First-principles data

## bare zinc-blende ZnS(110), recoil ejection of Zn from the surface, Zn atom 0.56 Å below the topmost atom, with 3 Zn-S bonds to the surface, 7.413 eV recoil along the outward surface normal, 1.22 nm² cell, 0 K, single trajectory
r2SCAN molecular dynamics results
kinetic energy of Zn along the surface normal at t = 12.76 fs: 6.82 eV
kinetic energy of Zn along the surface normal at t = 23.02 fs: 6.01 eV
kinetic energy of Zn along the surface normal at t = 36.45 fs: 4.72 eV
kinetic energy of Zn along the surface normal at t = 49.23 fs: 3.45 eV
kinetic energy of Zn along the surface normal at t = 67.81 fs: 1.98 eV
kinetic energy of Zn along the surface normal at t = 91.54 fs: 1.11 eV